rev-vdW-DF2 gives PbSnSSe (Pm, no. 6) a minimum first-shell distance around Pb of 2.807 angstrom and a maximum first-shell bond length around lead of 3.660 angstrom.
GGA-PBE predicts that MgPbGe₂N₄ (Cm, no. 8) has a minimum first-shell distance around Pb of 2.332 angstrom and a maximum first-shell bond length around lead of 2.420 angstrom.